Computed values

| formula | system | theory | Q_Bader(Al), mean [e] | Q_Bader(Sc), mean [e] | Q_Bader(Be), mean [e] | Q_Bader(N), mean [e] |
|---|---|---|---|---|---|---|
| Be-doped rocksalt Al0.67Sc0.33N with 12.5% cation substitution and charge-compensating vacancies on 4.17% of the nitrogen sites | stress-free, one quasi-random Al26Sc16Be6N46 cell | r2SCAN+rVV10 | 2.51 | 1.89 | 1.72 | -2.30 |